Simulation summary

triclinic LuScBiTe (P1, No. 1)
functional: r2SCAN meta-GGA
crystal density: 8.386 g/cm3
mean NN distance: 2.996 Å
lattice parameter a: 7.385 Å
b: 7.405 Å
c-axis lattice parameter: 7.406 Å
average distance from Sc to its 6 nearest neighbors: 3.000 Å

orthorhombic ZrGaInAl (Pmmm, No. 47)
functional: r2SCAN meta-GGA
crystal density: 6.637 g/cm3
mean NN distance: 2.900 Å
lattice parameter a: 4.063 Å
b: 4.138 Å
c-axis lattice parameter: 4.505 Å
avg. NN distance at the Ga site (12 neighbors): 2.997 Å

Hg2CdSeTe2 (Cm)
functional: r2SCAN meta-GGA
crystal density: 7.042 g/cm3
mean NN distance: 2.727 Å
lattice parameter a: 15.10 Å
b: 4.562 Å
c-axis lattice parameter: 6.411 Å
conventional unit-cell parameter β: 115.1 deg

tetragonal PdPtSn4 (P4/mmm, No. 123)
functional: r2SCAN meta-GGA
crystal density: 9.442 g/cm3
mean NN distance: 2.809 Å
lattice parameter a: 4.583 Å
c-axis lattice parameter: 6.502 Å
avg. NN distance at the Pt site (8 neighbors): 2.810 Å

monoclinic Au10InSn (C2/m, No. 12)
functional: r2SCAN meta-GGA
crystal density: 16.69 g/cm3
mean NN distance: 2.905 Å
lattice parameter a: 8.502 Å
b: 8.496 Å
c-axis lattice parameter: 6.437 Å
conventional unit-cell parameter β: 109.5 deg

orthorhombic Fe2Ni (Cmmm, No. 65)
functional: DFT (PBEsol)
crystal density: 8.681 g/cm3
mean NN distance: 2.445 Å
lattice parameter a: 3.410 Å
b: 10.74 Å
c-axis lattice parameter: 3.561 Å
avg. NN distance at the Ni site (8 neighbors): 2.465 Å

tetragonal AgGaZn5 (P4/mmm, No. 123)
functional: r2SCAN meta-GGA
crystal density: 7.405 g/cm3
mean NN distance: 2.674 Å
lattice parameter a: 3.880 Å
c-axis lattice parameter: 7.513 Å
average first-shell bond length around the Zn site: 2.734 Å

cubic VMn3 (Pm-3m, No. 221)
functional: r2SCAN meta-GGA
crystal density: 8.034 g/cm3
mean NN distance: 2.507 Å
lattice parameter a: 3.546 Å
avg. NN distance at the Mn site (12 neighbors): 2.507 Å

rhombohedral Pb7Se6Te (R3m, No. 160)
functional: r2SCAN meta-GGA
crystal density: 6.213 g/cm3
mean NN distance: 2.869 Å
lattice parameter a: 4.210 Å
c-axis lattice parameter: 107.2 Å
avg. NN distance at the Pb site (4 neighbors): 3.047 Å

trigonal Tl2Al2SeTe3 (P3m1, No. 156)
functional: rVV10
crystal density: 5.781 g/cm3
mean NN distance: 2.731 Å
lattice parameter a: 4.217 Å
c-axis lattice parameter: 17.24 Å
avg. NN distance at the Tl site (4 neighbors): 2.861 Å

tetragonal WPt2 (I4/mmm, No. 139)
functional: r2SCAN meta-GGA
crystal density: 20.44 g/cm3
mean NN distance: 2.739 Å
lattice parameter a: 3.360 Å
c-axis lattice parameter: 8.261 Å
avg. NN distance at the W site (10 neighbors): 2.746 Å

monoclinic Pd3PtTe4 (C2/m, No. 12)
functional: DFT (PBEsol)
crystal density: 10.07 g/cm3
mean NN distance: 2.773 Å
lattice parameter a: 13.35 Å
b: 4.167 Å
c-axis lattice parameter: 7.221 Å
conventional unit-cell parameter β: 122.7 deg

orthorhombic WIr (Cmmm, No. 65)
functional: r2SCAN meta-GGA
crystal density: 20.74 g/cm3
mean NN distance: 2.663 Å
lattice parameter a: 6.523 Å
b: 6.642 Å
c-axis lattice parameter: 2.780 Å
avg. NN distance at the W site (11 neighbors): 2.745 Å

trigonal LaGa3Al2 (P-3m1, No. 164)
functional: r2SCAN meta-GGA
crystal density: 5.551 g/cm3
mean NN distance: 2.777 Å
lattice parameter a: 4.543 Å
c-axis lattice parameter: 6.728 Å
avg. NN distance at the La site (14 neighbors): 3.315 Å

tetragonal Ag2Ga5Al (I4/mmm, No. 139)
functional: r2SCAN meta-GGA
crystal density: 7.086 g/cm3
mean NN distance: 2.893 Å
lattice parameter a: 5.857 Å
c-axis lattice parameter: 8.078 Å
avg. NN distance at the Ga site (12 neighbors): 2.905 Å

triclinic Bi5SbO8S (P1, No. 1)
functional: DFT (PBEsol)
crystal density: 8.261 g/cm3
mean NN distance: 2.162 Å
lattice parameter a: 6.757 Å
b: 6.760 Å
c-axis lattice parameter: 7.744 Å
average distance from Bi to its 5 nearest neighbors: 2.358 Å

tetragonal CsTaAs2 (I-42d, No. 122)
functional: HSE06 hybrid DFT
crystal density: 4.985 g/cm3
mean NN distance: 2.782 Å
lattice parameter a: 7.535 Å
c-axis lattice parameter: 10.88 Å
avg. NN distance at the Cs site (4 neighbors): 3.853 Å

monoclinic Ge4Sn (C2/m, No. 12)
functional: r2SCAN meta-GGA
crystal density: 5.407 g/cm3
mean NN distance: 2.490 Å
lattice parameter a: 21.51 Å
b: 4.140 Å
c-axis lattice parameter: 5.866 Å
conventional unit-cell parameter β: 105.7 deg

monoclinic AuGeSiP3 (Cm, No. 8)
functional: r2SCAN meta-GGA
crystal density: 5.450 g/cm3
mean NN distance: 2.280 Å
lattice parameter a: 12.63 Å
b: 3.795 Å
c-axis lattice parameter: 5.508 Å
conventional unit-cell parameter β: 115.7 deg

trigonal InAl5As3Bi3 (P3m1, No. 156)
functional: r2SCAN meta-GGA
crystal density: 5.384 g/cm3
mean NN distance: 2.581 Å
lattice parameter a: 4.305 Å
c-axis lattice parameter: 21.16 Å
avg. NN distance at the Bi site (4 neighbors): 2.702 Å

Sr2RuAlO6 (Fm-3m), +0.5% biaxial strain in the (001) plane
functional: HSE06 hybrid DFT
remark: not the ground state
crystal density: 5.823 g/cm3
mean NN distance: 2.073 Å
shortest Al–neighbor distance in the first coordination shell: 1.896 Å
maximum first-shell Al–neighbour separation r_max: 1.920 Å
εzz (z normal to the (001) plane): -0.381 %

tetragonal HfNb2N (P4/nmm, No. 129)
functional: r2SCAN meta-GGA
crystal density: 10.41 g/cm3
mean NN distance: 2.329 Å
lattice parameter a: 3.279 Å
c-axis lattice parameter: 11.23 Å
average first-shell bond length around the Nb site: 2.803 Å

tetragonal Sc5Co4Ni (P4/mmm, No. 123), uniaxial strain ε = +2.4% along [100]
functional: r2SCAN meta-GGA
crystal density: 5.484 g/cm3
mean NN distance: 2.718 Å
shortest Co–neighbor distance in the first coordination shell: 2.698 Å
maximum first-shell Co–neighbour separation r_max: 2.762 Å
average transverse strain: -0.513 %

trigonal ZrHfGeS6 (P3m1, No. 156)
functional: r2SCAN+rVV10
crystal density: 4.573 g/cm3
mean NN distance: 2.511 Å
lattice parameter a: 3.575 Å
c-axis lattice parameter: 17.54 Å
avg. NN distance at the Hf site (6 neighbors): 2.530 Å